Simulation summary

| Crystal | Space group | Case | Method | out-of-plane strain ε⊥ for the (0001) orientation [%] |
|---|---|---|---|---|
| ordered MoSe₀.₂₅Te₁.₇₅ | No. 156 | under biaxial strain of +1% in the (0001) plane | rev-vdW-DF2 | -0.519 |
| CNbSiV | No. 160 | under biaxial strain of -0.5% in the (0001) plane | PBE | 0.511 |
| ordered Ga₀.₂Al₀.₈As | No. 160 | under biaxial strain of +3.6% in the (0001) plane | PBE | -1.591 |
| YSc₂InN₄ (yttrium scandium indium nitride) | No. 160 | under biaxial strain of -3.6% in the (0001) plane | PBEsol | 1.971 |